First-principles data

DFT (PBEsol) gives V2N (space group P42/mnm, tetragonal) a cell volume per atom of 10.4 A^3/atom.
DFT (r2SCAN) gives Co2Si3 (space group P-3m1, trigonal) a cell volume per atom of 11.6 A^3/atom.